First-principles data

We ran r2SCAN+rVV10 on Ba$_2$SiS$_4$ (P2$_1$/m) and found that its hole mass in the lightest direction is 0.33 mₑ, its hole mass in the heaviest direction is 42.92 mₑ, its distance from the holes' edge to the other spin's is 0.00 eV and its holes' distance to the next band at their edge is 0.23 eV.
When Ac3AgSiSe7 (P63) is calculated with r2SCAN+rVV10, the hole mass in the lightest direction is 1.57 mₑ, the hole mass in the heaviest direction is 3.75 mₑ, the distance from the holes' edge to the other spin's is 0.00 eV and the holes' distance to the next band at their edge is 0.15 eV.
When NaAlS$_2$ (R$\bar{3}$m) is calculated with r2SCAN+rVV10, the hole mass in the lightest direction is 0.80 mₑ, the hole mass in the heaviest direction is 11.62 mₑ, the distance from the holes' edge to the other spin's is 0.00 eV and the holes' distance to the next band at their edge is 0.48 eV.